Simulation summary

When C on O's site next to interstitial H in alpha-quartz SiO2 [P3221] (charge 0, C1 symmetry, local vibrational mode: the 2nd highest of 2, a bend or wag of H across its bond to C, in a phonon gap) is calculated with r²SCAN (remark: its lab check passed, but had no case like this), the mode frequency (harmonic) is 922 cm-1 and the harmonic frequency with ¹³C substituted for ¹²C at the defect C atom is 913 cm-1. When the band of the Ge-H stretch of GeH bonded to Ge and two Si (one mode per cell) at the reacting site after the step SiH4(g) → SiH3* + H* (at two bonded surface atoms (bare Ge and bare Ge)) on H/Si(110) (H-capped everywhere but the reacting site) (cell covering 1.3 square nanometres) is calculated with PBEsol (remark: the product may have lower forms), the harmonic normal-mode frequency is 1997 cm-1.